First-principles data

Crystal	Symmetry	Case	Theory	Remark	Result
Ir₂P₅O₁₂	No. 12	-	MS1	doubtful: the average over energy may be far from the value at the Fermi level itself, and can even change the other way	near-Fermi-level density of states (DOS, window half-width ≈ 0.4 eV) 0.117 states/eV per atom
WCo4Ga3	P4/mmm	-	OFR2	-	formation energy per atom -0.20 eV per atom
intermetallic PtCu₃Al₆	No. 156	-	GGA-PBEsol	-	formation energy per atom -0.39 eV per atom
Hg₄MgSeTe₄	No. 44	-	r²SCAN	-	theoretical bandgap energy 0.00 eV
CaPb₂B₆O₁₂	No. 148	-1.5% biaxial strain in the (0001) plane	MS-PBEl	-	harmonic average of the effective mass of holes over crystal directions 1.551 m₀
C₁₄H₈Se₂	No. 14	-	GW (G0W0@PBEsol)	-	theoretical smallest direct gap 3.989 eV
Nb7Ge	I4/mmm	-	MACE-MPA-0 (machine-learned potential)	-	Hill-averaged shear modulus GH 31.79 GPa; isotropic Young's modulus in the Voigt–Reuss–Hill (VRH) scheme 90.09 GPa; elastic stiffness constant C11 233.4 GPa; elastic stiffness constant C12 174.7 GPa; elastic stiffness constant C13 149.6 GPa; elastic stiffness constant C33 222.2 GPa
intermetallic IrIn₄	No. 229	on the lattice of CoIn4	HSE	-	theoretical bandgap energy 0.00 eV
intermetallic Fe₂Co₅	No. 71	-	EAM (force field)	-	Hill-averaged shear modulus GH 48.29 GPa; isotropic Young's modulus in the Voigt–Reuss–Hill (VRH) scheme 131.7 GPa; Poisson's ratio (Voigt–Reuss–Hill average) 0.363; longitudinal sound speed in the polycrystalline material 5.125 km s⁻¹; isotropic aggregate VS 2.373 km s⁻¹; Debye temperature ΘD from the average sound velocity 355.3 K
AlCu₂BSe₄	No. 82	-	HSE	-	theoretical bandgap energy 2.67 eV
intermetallic ZrPtNi₃Pd	No. 8	Cm order with 42% unlike pairs	HSE	-	near-Fermi-level density of states (DOS, window half-width ≈ 0.4 eV) 0.533 states/eV per atom
Y2PdMn3Al4	P-4m2	-	GGA-PBEsol	-	formation energy per atom -0.22 eV per atom
Ne	No. 229	+3% biaxial strain in the (001) plane	r²SCAN+D3(BJ)	-	strain energy -0.170 meV/atom; mean in-plane normal stress in the tension-positive convention -0.027 GPa
intermetallic Ta₅VCo₁₀	No. 71	-1.5% biaxial strain in the (001) plane	PBEsol+DMFT	-	theoretical bandgap energy 0.00 eV
AgLaSbF	No. 129	-	HSEsol	doubtful: the gap is so narrow that the bands may be crossed or inverted	theoretical smallest direct gap 0.197 eV
CeVO4	C2/c	on the lattice of CeNbO4	SOGGA	-	maximum atom-resolved spin moment 0.755 μ_B
Hg₂SiGe₂	No. 8	-	WC	-	near-Fermi-level density of states (DOS, window half-width ≈ 0.2 eV) 0.264 states/eV per atom
PdB (palladium boride)	No. 141	on the lattice of CoB	MACE-MPA-0 (machine-learned potential)	-	compression modulus 656 GPa
BaMgNi5P2	P4/mmm	-	GGA-PBEsol	-	near-Fermi-level density of states (DOS, window half-width ≈ 0.2 eV) 0.662 states/eV per atom
Ga₃BiTe₂ (gallium bismuth telluride)	No. 139	-	LAK	-	near-Fermi-level density of states (DOS, window half-width ≈ 0.2 eV) 0.368 states/eV per atom
Zr₈Co₄SnSb₃ (zirconium cobalt tin antimonide)	No. 8	-	r²SCAN	-	formation energy per atom -0.53 eV per atom
HfVMo₂N₂ (hafnium vanadium molybdenum nitride)	No. 38	-	PBEsol+DMFT	-	highest long-lived on-site d-electron moment in the paramagnetic (PM) phase 0.163 μ_B; largest instantaneous d-shell magnetic moment 1.781 μ_B; mass enhancement m*/m 1.198
SnTi2Te3Se3	P3m1	-	HSE06+D3(BJ)	-	near-Fermi-level density of states (DOS, window half-width ≈ 0.2 eV) 0.208 states/eV per atom
YInHf₂O₇ (yttrium indium hafnium oxide)	No. 74	-	HISS	-	atomic volume 12.6 Å3/atom
Co3Ni	R-3m	-3% biaxial strain in the (0001) plane	GGA-PBEsol	-	near-Fermi-level density of states (DOS, window half-width ≈ 0.2 eV) 0.967 states/eV per atom; ⟨vF⟩ 3.412 10⁵ m/s; DOS spin polarization near EF -69.91 %; maximum atom-resolved spin moment 1.678 μ_B; mean in-plane normal stress in the tension-positive convention -18.57 GPa
intermetallic TaNbRu₂Co₂	No. 44	-	GGA-PBEsol	-	atomic volume 13.7 Å3/atom
Sc4SiGeS2	Cmmm	-	GGA-PBEsol	-	atomic volume 18.6 Å3/atom
intermetallic TiNbMoAl₂	No. 2	-1% uniaxial strain along [001]	r²SCAN	-	unit-cell edge length a 5.311 Å; b-axis lattice constant 5.319 Å; length of lattice vector c 6.837 Å; density ρ 6.005 g cm⁻³; avg. NN distance rNN 2.651 Å; shortest Al–X distance (X in the first shell) 2.606 Å
FeIr2Zn	R-3m	spins tetrahedral	HSE	-	maximum atom-resolved spin moment 3.435 μ_B
intermetallic V₅Ga₄	No. 139	+2.25% biaxial strain in the (001) plane	r²SCAN	-	unit-cell edge length a 8.780 Å; length of lattice vector c 3.328 Å; density ρ 6.908 g cm⁻³; avg. NN distance rNN 2.580 Å; shortest V–X distance (X in the first shell) 2.552 Å; longest center-to-vertex distance in the V coordination polyhedron 3.022 Å
intermetallic MnNi₆Zn	No. 187	-3.6% uniaxial strain along [1-100], other dimensions held	PBEsol+DMFT	-	highest long-lived on-site d-electron moment in the paramagnetic (PM) phase 3.328 μ_B; largest instantaneous d-shell magnetic moment 3.533 μ_B
CoPt7	I4/mmm	-	SOGGA	-	atomic volume 14.4 Å3/atom